Simulation summary

gaseous WHEt5⁺ (doublet, rearranged, cation of: pentaethylhydridotungsten) was studied in ωB97X-D3(BJ), where its ZPVE equals 9.084 eV.
Within ωB97X-D3(BJ), gaseous La(OH)(OiPr)2 (name: hydroxodiisopropoxolanthanum) is found to have a ZPVE of 5.648 eV.
Within ωB97X-D3(BJ), gaseous TeMe(NHtBu) (name: (tert-butylamido)(methyl)tellurium) is found to have a ZPVE of 4.787 eV.
Within ωB97X-D3(BJ), gaseous CoCp(CO)(CNMe) (name: carbonyl(cyclopentadienyl)(methyl isocyanide)cobalt) is found to have a ZPVE of 3.869 eV.